the reaction H2* → 2 H* on Mo(110) precovered with 2.7 CH2CHCH2 per nm², 1.12 nm² cell by optB88-vdW//rev-vdW-DF2 (remark: not checked against measurements) → energy of reaction with all species adsorbed separately -0.99 eV
dissociation of adsorbed CCHCHCHC(C)CHC into adsorbed CCHC(C)CHCHCC and H on Ru(0001) by RPBE//rev-vdW-DF2 (remark: not checked against measurements) → energy of reaction with all species adsorbed separately 0.59 eV
α-quartz SiO2(0001) with 9.7 geminal silanols per nm², etch step (*O)SiCl3 + HCl(g) + H2O(g) → *OH + H2O(g) + SiCl4(g) (HCl breaking the last Si-O back bond, with H2O as the proton's relay; once the site has reacted with 1 HCl), 1.44 nm² cell by HSE06-D3(BJ)//r2SCAN+rVV10 with a CCSD(T) cluster correction (remark: not checked against measurements) → ΔE_rxn with reactants and products at infinite separation 0.17 eV, energy change on forming the adsorbed products from the separated reactants -0.39 eV, E(both gaseous products desorbed) − E(both adsorbed) 0.57 eV